crystal & system & method & remark & rigid-layer shear mode frequency [1/cm] & wavenumber of the rigid-layer breathing mode [1/cm] \\
\hline
bilayer of GaSe-type GaInSe2 (Se-Ga-In-Se from the bottom) on GaSe-type GaInSe2 (Se-In-Ga-Se from the bottom) in AbbA CbbC stacking & atomic planes listed from the bottom, A/B/C for anions and a/b/c for cations & optB86b-vdW & not checked against measurements & 15.1 & 22.9 \\